First-principles data

According to r2SCAN meta-GGA, RuIr (P-3m1) has a V/N of 13.9 Å³ per atom.
According to DFT (PBEsol), the (100) surface of Mg5O6Zn (C2/m) (19.0 Å thick film) has an ionisation energy of 4.97 eV.
At the PET-OMat-S (machine-learned potential) level, Si5Sn (Imm2) shows a min. optical phonon freq. at Γ (imag. as negative) of 93.64 1/cm.
According to DFT (PBE), Sr3CaAs2H2 (Fmmm) has a V/N of 26.0 Å³ per atom.
According to DFT (PBE), neutral selenium on the cadmium site in CdSSeTe2Zn3 (Cm) (32-atom simulation cell) has an average nearest-neighbor outward relaxation at the defect site of 0.070 Å and a largest displacement magnitude among host-lattice atoms of 0.281 Å.
According to DFT (PBEsol), the (010) surface of SiSn (Cm) (8.4 Å film, hydrogen-capped) has a surface energy referenced to the bulk and molecular H2 of 0.229 J m-2.
According to rev-vdW-DF2, a 2D sheet of PdS6Ta2 (C2/m) (1-layer slab) has a work function of 5.68 eV.
According to DFT (PBEsol), the (010) surface of Li2O3Ti (Immm) (7.9 Å thick film) has an electron affinity χ of 2.90 eV.